{"compound": "the reaction O3* → O2* + O* on Ru(0001) precovered with 9.8 O per nm²", "system": "1.02 nm² cell", "method": "harmonic transition-state theory on optB88-vdW//rev-vdW-DF2", "remark": "the same calculation in rev-vdW-DF2 missed its lab check on clean surfaces' barriers; an adsorbed state may be short-lived; it may split as it lands; no saddle was found on the path", "log10 of the forward rate coefficient in s⁻¹ at 200 °C": 13.0, "log10 of the forward rate coefficient in s⁻¹ at 300 °C": 13.1, "log10 of the forward rate coefficient in s⁻¹ at 400 °C": 13.1}
{"compound": "surface reaction Al(CH3CH(CH2)CH3)2F(ads) → Al(CH3CH(CH2)CH3)2(ads) + F(ads) on CoAl(110) with mixed Al/Co termination", "method": "harmonic transition-state theory on optB88-vdW//rev-vdW-DF2", "remark": "the same calculation in rev-vdW-DF2 missed its lab check on barriers; only an estimate, as no saddle converged", "log10 of the forward rate coefficient in s⁻¹ at 200 °C": 4.8, "log10 of the forward rate coefficient in s⁻¹ at 300 °C": 6.3, "log10 of the forward rate coefficient in s⁻¹ at 400 °C": 7.3, "base-10 logarithm of the per-site reverse rate constant in s⁻¹ at 300 °C and unit coverages": 10.0, "log₁₀ of the surface reaction probability per collision from the gas phase at 300 °C": 0.0}
{"compound": "the reaction RhCl(PF3)* → RhCl* + PF3* on Rh(111) precovered with 4.0 CO per nm²", "system": "1.01 nm² cell", "method": "harmonic transition-state theory on rev-vdW-DF2", "remark": "this method missed its lab check on clean surfaces' barriers", "log10 of the forward rate coefficient in s⁻¹ at 200 °C": 7.1, "log10 of the forward rate coefficient in s⁻¹ at 300 °C": 8.0, "log10 of the forward rate coefficient in s⁻¹ at 400 °C": 8.7, "base-10 logarithm of the per-site reverse rate constant in s⁻¹ at 300 °C and unit coverages": 7.3}
{"compound": "reaction MoH2(EtCp)2* → MoH2(EtCp)* + (EtCp)* on Mo(110)", "method": "harmonic transition-state theory on rev-vdW-DF2", "remark": "this method missed its lab check on barriers; it probably has a faster way to split", "log10 of the forward rate coefficient in s⁻¹ at 200 °C": 8.8, "log10 of the forward rate coefficient in s⁻¹ at 300 °C": 9.5, "log10 of the forward rate coefficient in s⁻¹ at 400 °C": 10.0, "base-10 logarithm of the per-site reverse rate constant in s⁻¹ at 300 °C and unit coverages": 5.9, "log₁₀ of the surface reaction probability per collision from the gas phase at 300 °C": 0.0}
{"compound": "the reaction CHOH* → CH* + OH* on Si-terminated IrSi(011) (axes b < a < c)", "method": "harmonic transition-state theory on rev-vdW-DF2", "remark": "this method missed its lab check on barriers", "log10 of the forward rate coefficient in s⁻¹ at 200 °C": 12.0, "log10 of the forward rate coefficient in s⁻¹ at 300 °C": 12.1, "log10 of the forward rate coefficient in s⁻¹ at 400 °C": 12.2, "base-10 logarithm of the per-site reverse rate constant in s⁻¹ at 300 °C and unit coverages": 4.8}
{"compound": "the reaction SiCl2CH3* → CH3* + SiCl2* on Si-terminated C54-TiSi2(111)", "method": "harmonic transition-state theory on r2SCAN+rVV10//rev-vdW-DF2", "remark": "the same calculation in rev-vdW-DF2 missed its lab check on barriers", "log10 of the forward rate coefficient in s⁻¹ at 200 °C": 3.4, "log10 of the forward rate coefficient in s⁻¹ at 300 °C": 5.0, "log10 of the forward rate coefficient in s⁻¹ at 400 °C": 6.1, "base-10 logarithm of the per-site reverse rate constant in s⁻¹ at 300 °C and unit coverages": 7.5}
{"compound": "WOI3* → WI3* + O* on the Si-terminated tetragonal WSi2(112) surface", "method": "harmonic transition-state theory on rev-vdW-DF2", "remark": "this method missed its lab check on barriers; the surface itself rearranges; the saddle has no imaginary mode on a rigid slab", "log10 of the forward rate coefficient in s⁻¹ at 200 °C": 10.2, "log10 of the forward rate coefficient in s⁻¹ at 300 °C": 10.6, "log10 of the forward rate coefficient in s⁻¹ at 400 °C": 10.9, "base-10 logarithm of the per-site reverse rate constant in s⁻¹ at 300 °C and unit coverages": 2.5}
{"compound": "surface reaction CH3CN* + O* ⟶ CH2CN* + OH* on the W(110) slab", "method": "harmonic transition-state theory on rev-vdW-DF2", "remark": "this method missed its lab check on barriers", "lg(kf/s⁻¹) at 200 °C, site-normalised, unit coverages": -5.8, "lg(kf/s⁻¹) at 300 °C, site-normalised, unit coverages": -2.5, "lg(kf/s⁻¹) at 400 °C, site-normalised, unit coverages": -0.3, "base-10 logarithm of the per-site reverse rate constant in s⁻¹ at 300 °C and unit coverages": 11.1}
{"compound": "bond-breaking step that turns adsorbed CH3CCHCCH2 into adsorbed CH2CCHCCH2 plus hydrogen adatom on Al/Ni-terminated NiAl(110)", "method": "harmonic transition-state theory on RPBE//rev-vdW-DF2", "log10 of the forward rate coefficient in s⁻¹ at 200 °C": 5.2, "log10 of the forward rate coefficient in s⁻¹ at 300 °C": 6.5, "log10 of the forward rate coefficient in s⁻¹ at 400 °C": 7.4, "base-10 logarithm of the per-site reverse rate constant in s⁻¹ at 300 °C and unit coverages": 8.3}
{"compound": "dissociation of adsorbed CH2CH into CH2C* and H* on Al-terminated RuAl(100)", "method": "harmonic transition-state theory on optB88-vdW//rev-vdW-DF2", "remark": "the same calculation in rev-vdW-DF2 missed its lab check on barriers", "log10 of the forward rate coefficient in s⁻¹ at 200 °C": 1.7, "log10 of the forward rate coefficient in s⁻¹ at 300 °C": 3.4, "log10 of the forward rate coefficient in s⁻¹ at 400 °C": 4.7, "base-10 logarithm of the per-site reverse rate constant in s⁻¹ at 300 °C and unit coverages": 10.1}
{"compound": "reaction Sc(CH3NC(CH3)NCH2)(Me-amd)* → Sc(Me-amd)* + CH3NC(CH3)NCH2* on Al/Sc-terminated Al3Sc(111)", "system": "Me-amd: N,N'-dimethylacetamidinate", "method": "harmonic transition-state theory on r2SCAN+rVV10//rev-vdW-DF2", "remark": "the same calculation in rev-vdW-DF2 missed its lab check on barriers", "log10 of the forward rate coefficient in s⁻¹ at 200 °C": 1.2, "log10 of the forward rate coefficient in s⁻¹ at 300 °C": 2.9, "log10 of the forward rate coefficient in s⁻¹ at 400 °C": 4.1, "base-10 logarithm of the per-site reverse rate constant in s⁻¹ at 300 °C and unit coverages": 6.4}
{"compound": "reaction Ti(HN(CH3)2)Cp(NH)* → TiCp(NH)* + HN(CH3)2* on N/Ti-terminated TiN(100)", "method": "harmonic transition-state theory on RPBE//rev-vdW-DF2", "remark": "no saddle, as the path falls straight to the products", "log10 of the forward rate coefficient in s⁻¹ at 200 °C": 12.7, "log10 of the forward rate coefficient in s⁻¹ at 300 °C": 12.9, "log10 of the forward rate coefficient in s⁻¹ at 400 °C": 13.0, "base-10 logarithm of the per-site reverse rate constant in s⁻¹ at 300 °C and unit coverages": 8.7}
{"compound": "*CH3NH2 → *CH3 + *NH2 on the Al-terminated (110) facet of Al3Ti", "method": "harmonic transition-state theory on r2SCAN+rVV10//rev-vdW-DF2", "remark": "the same calculation in rev-vdW-DF2 missed its lab check on barriers; may include the slab's own magnetism", "log10 of the forward rate coefficient in s⁻¹ at 200 °C": -4.4, "log10 of the forward rate coefficient in s⁻¹ at 300 °C": -1.1, "log10 of the forward rate coefficient in s⁻¹ at 400 °C": 1.2, "base-10 logarithm of the per-site reverse rate constant in s⁻¹ at 300 °C and unit coverages": -7.8, "log₁₀ of the surface reaction probability per collision from the gas phase at 300 °C": -8.2}
{"compound": "decomposition of surface-bound Mo(PF3)6 to surface-bound Mo(PF3)5 and PF3 on silicon-terminated tetragonal MoSi2(112)", "method": "harmonic transition-state theory on r2SCAN+rVV10//rev-vdW-DF2", "remark": "the same calculation in rev-vdW-DF2 missed its lab check on barriers", "log10 of the forward rate coefficient in s⁻¹ at 200 °C": -2.5, "log10 of the forward rate coefficient in s⁻¹ at 300 °C": 0.2, "log10 of the forward rate coefficient in s⁻¹ at 400 °C": 2.1, "base-10 logarithm of the per-site reverse rate constant in s⁻¹ at 300 °C and unit coverages": -0.6, "log₁₀ of the surface reaction probability per collision from the gas phase at 300 °C": -12.9}
{"compound": "the reaction CH2OH* → CHOH* + H* on Al/Ir-terminated IrAl(110)", "method": "harmonic transition-state theory on RPBE//rev-vdW-DF2", "log10 of the forward rate coefficient in s⁻¹ at 200 °C": 6.7, "log10 of the forward rate coefficient in s⁻¹ at 300 °C": 7.8, "log10 of the forward rate coefficient in s⁻¹ at 400 °C": 8.5, "base-10 logarithm of the per-site reverse rate constant in s⁻¹ at 300 °C and unit coverages": 2.7}
{"compound": "the reaction CH2NH2* → CH2* + NH2* on Si-terminated NbSi2(10-12)", "method": "harmonic transition-state theory on optB88-vdW//rev-vdW-DF2", "remark": "the same calculation in rev-vdW-DF2 missed its lab check on barriers", "log10 of the forward rate coefficient in s⁻¹ at 200 °C": 0.8, "log10 of the forward rate coefficient in s⁻¹ at 300 °C": 3.1, "log10 of the forward rate coefficient in s⁻¹ at 400 °C": 4.7, "base-10 logarithm of the per-site reverse rate constant in s⁻¹ at 300 °C and unit coverages": -6.0}
{"compound": "the reaction Ni(CH2CHCH2)(Cp)* → Ni(Cp)* + CH2CHCH2* on Ni/Si-terminated NiSi(111) precovered with 2.6 Si per nm²", "system": "1.16 nm² cell", "method": "harmonic transition-state theory on RPBE//rev-vdW-DF2", "remark": "may be too fast, as any rise to the separated fragments isn't counted", "log10 of the forward rate coefficient in s⁻¹ at 200 °C": 9.2, "log10 of the forward rate coefficient in s⁻¹ at 300 °C": 9.9, "log10 of the forward rate coefficient in s⁻¹ at 400 °C": 10.5, "log₁₀ of the surface reaction probability per collision from the gas phase at 300 °C": -5.1}
{"compound": "conversion of the ring species cyclo[CH(O)CHCH2CHCHCH]* to cyclo[CCH(O)CHCH2CHCH]* with release of H* onto Ir(211)", "method": "harmonic transition-state theory on rev-vdW-DF2", "remark": "this method missed its lab check on barriers", "log10 of the forward rate coefficient in s⁻¹ at 200 °C": 3.8, "log10 of the forward rate coefficient in s⁻¹ at 300 °C": 5.4, "log10 of the forward rate coefficient in s⁻¹ at 400 °C": 6.5, "base-10 logarithm of the per-site reverse rate constant in s⁻¹ at 300 °C and unit coverages": 5.1}
{"compound": "reaction TiCpCl2* → TiCpCl* + Cl* on Al-terminated γ-TiAl(110)", "method": "harmonic transition-state theory on RPBE//rev-vdW-DF2", "remark": "may include the slab's own magnetism", "log10 of the forward rate coefficient in s⁻¹ at 200 °C": 10.2, "log10 of the forward rate coefficient in s⁻¹ at 300 °C": 10.7, "log10 of the forward rate coefficient in s⁻¹ at 400 °C": 11.0, "base-10 logarithm of the per-site reverse rate constant in s⁻¹ at 300 °C and unit coverages": 10.9}
{"compound": "dissociation of adsorbed Al(CH3)2I into Al(CH3)2* and I* on Al-terminated Al3Ta(110)", "method": "harmonic transition-state theory on optB88-vdW//rev-vdW-DF2", "remark": "the same calculation in rev-vdW-DF2 missed its lab check on barriers", "log10 of the forward rate coefficient in s⁻¹ at 200 °C": 9.2, "log10 of the forward rate coefficient in s⁻¹ at 300 °C": 9.7, "log10 of the forward rate coefficient in s⁻¹ at 400 °C": 10.1, "base-10 logarithm of the per-site reverse rate constant in s⁻¹ at 300 °C and unit coverages": 11.0, "log₁₀ of the surface reaction probability per collision from the gas phase at 300 °C": 0.0}
{"compound": "the reaction CH3NCH2* → CH3NCH* + H* on Ru/Si-terminated CsCl-type RuSi(110)", "method": "harmonic transition-state theory on optB88-vdW//rev-vdW-DF2", "remark": "the same calculation in rev-vdW-DF2 missed its lab check on barriers", "log10 of the forward rate coefficient in s⁻¹ at 200 °C": 7.8, "log10 of the forward rate coefficient in s⁻¹ at 300 °C": 8.9, "log10 of the forward rate coefficient in s⁻¹ at 400 °C": 9.6, "base-10 logarithm of the per-site reverse rate constant in s⁻¹ at 300 °C and unit coverages": 7.6, "log₁₀ of the surface reaction probability per collision from the gas phase at 300 °C": 0.0}
{"compound": "dissociation of adsorbed CH2NH into adsorbed CH2N and H on Ni(111)", "method": "harmonic transition-state theory on optB88-vdW//rev-vdW-DF2", "remark": "the same calculation in rev-vdW-DF2 missed its lab check on barriers", "log10 of the forward rate coefficient in s⁻¹ at 200 °C": 7.0, "log10 of the forward rate coefficient in s⁻¹ at 300 °C": 8.1, "log10 of the forward rate coefficient in s⁻¹ at 400 °C": 8.9, "base-10 logarithm of the per-site reverse rate constant in s⁻¹ at 300 °C and unit coverages": 2.6, "log₁₀ of the surface reaction probability per collision from the gas phase at 300 °C": 0.0}
{"compound": "reaction Al(CH3CH(CH2)CH3)2(acac)* → Al(CH3CH(CH2)CH3)(acac)* + CH3CH(CH2)CH3* on Al-terminated θ-CuAl2(001)", "system": "acac: acetylacetonate", "method": "harmonic transition-state theory on RPBE//rev-vdW-DF2", "remark": "the saddle has no imaginary mode on a rigid slab", "log10 of the forward rate coefficient in s⁻¹ at 200 °C": 4.7, "log10 of the forward rate coefficient in s⁻¹ at 300 °C": 6.1, "log10 of the forward rate coefficient in s⁻¹ at 400 °C": 7.1, "base-10 logarithm of the per-site reverse rate constant in s⁻¹ at 300 °C and unit coverages": -0.6, "log₁₀ of the surface reaction probability per collision from the gas phase at 300 °C": -16.0}